Simulation summary

At the RPBE at r2SCAN's lattice level, a nearest-neighbor Cl_O–C_Al pair in α-Al2O3 [R-3c] (q = 0, point group C1) shows a mean separation of the defect's carbon atom from 2 neighbouring oxygen atoms of 1.411 Å.